Calculated properties

1. α-cristobalite SiO2(101) with 4.9 single silanols per nm², etch step (*O)SiF3 + HF(g) + HF(g) → *OH + HF(g) + SiF4(g) (HF breaking the last Si-O back bond, with a second HF as the proton's relay; once the site has reacted with 2 HF), 1.63 nm² cell: ωB97M-V//r2SCAN+rVV10 (remark: r2SCAN+rVV10 missed its lab check on barriers; a higher saddle may lie on the way; the saddle covers only a later part of the step) activation barrier (from the adsorbed state) 1.40 eV, transition-state energy (relative to the separated reactants) 0.25 eV